Q: What does DFT-HSE06 give for neutral interstitial Xe in CaIrSr2 in Pnma (32-atom cell, from the pure elements) (remark: doubtful: it includes the strain energy of another functional's geometry)?
A: The energy of formation is 3.5 eV.

Task: estimate the DFT-HSE06 result for a neutral S vacancy (site 2 of 2) in Cd5S3Se2 in C2 (30-atom cell, from the pure elements).
Answer: energy of formation 3.0 eV

Q: What does DFT-HSE06 give for neutral interstitial C in Pd3Pt4Ru in I4/mmm (32-atom cell, from the pure elements) (remark: doubtful: it includes the strain energy of another functional's geometry)?
A: The energy of formation is 0.8 eV.

Task: estimate the DFT-r2SCAN result for a neutral Ir-on-Co antisite defect (site 4 of 5) in Co5Ir in Cm (36-atom cell, Co-rich).
Answer: energy of formation 0.0 eV

Task: estimate the PET-OMat-S (machine-learned potential) result for neutral interstitial Ar in As3Cd2KMg2 in R-3m (32-atom cell, from the pure elements).
Answer: energy of formation 1.9 eV

Q: What does DFT-HSE06 give for neutral interstitial Hf in B2BiHf3 in P63/mmc (36-atom cell, from the pure elements) (remark: doubtful: it includes the strain energy of another functional's geometry)?
A: The energy of formation is 5.5 eV.

Task: estimate the r2SCAN+SOC result for a neutral Ta vacancy in SrTa3O6 in R3m (50-atom cell, from the pure elements).
Answer: energy of formation -0.6 eV

Task: estimate the optB88-vdW result for a neutral Te-on-Cd antisite defect in CdIn2SeTe3 in P1 (35-atom cell, from the pure elements) (remark: doubtful: it includes the strain energy of another functional's geometry).
Answer: energy of formation 2.2 eV

Q: What does SevenNet-0 (machine-learned potential) give for a neutral missing Ga atom (site 2 of 2) in Fe4Ga3V in I4/mmm (32-atom cell, from the pure elements)?
A: The energy of formation is 1.8 eV.

Q: What does GAM give for neutral interstitial Cl in Cl3CrRb in P-1 (30-atom cell, from the pure elements) (remark: not the ground state; doubtful: it includes the strain energy of another functional's geometry)?
A: The energy of formation is -0.4 eV.

Task: estimate the r2SCAN+D3(BJ) result for neutral interstitial Cu in La3MoO6 in R-3 (40-atom cell, from the pure elements) (remark: not the ground state; doubtful: it includes the strain energy of another functional's geometry).
Answer: energy of formation 3.5 eV

Task: estimate the r2SCAN+D4 result for a neutral S-on-B antisite defect in BCuSSe in I212121 (32-atom cell, from the pure elements).
Answer: energy of formation 3.4 eV

Q: What does DFT (LDA) give for a neutral P vacancy (site 2 of 4) in Ga6P4AsSb in Pm (24-atom cell, from the pure elements)?
A: The energy of formation is 2.8 eV.

Q: What does DFT (LDA) give for a neutral O vacancy (site 4 of 6) in CaCO3-IIIb in P-1 (40-atom cell, from the pure elements) (remark: doubtful: it includes the strain energy of another functional's geometry)?
A: The energy of formation is 5.4 eV.

Task: estimate the PET-OMat-S (machine-learned potential) result for neutral interstitial H in Bi2Rh3S2 in I213 (28-atom cell, from the pure elements) (remark: doubtful).
Answer: energy of formation 0.5 eV

Task: estimate the DFT (LDA) result for a neutral missing Nb atom (site 2 of 2) in Ca2Nb3O8 in C2/m (26-atom cell, from the pure elements) (remark: doubtful: it includes the strain energy of another functional's geometry).
Answer: energy of formation 1.4 eV